Calculated properties

formula & symmetry & system & functional & result \\
\hline
GaP$_3$O$_9$ & Cc & - & r2SCAN+D3(BJ) & electron effective mass 0.56 m_e \\
Hf5N5O2 & C2/m & Zr substituting for Hf (next to 4 N and 2 O), 1 in 15 & PBE & density of states N(E) averaged over approximately E$_F$ ± 0.4 eV 0.111 states/eV per atom \\